First-principles data

compound & symmetry & functional & computed energy band gap [eV] \\
\hline
CmBO3 & P21/m & HSE06 & 5.60 \\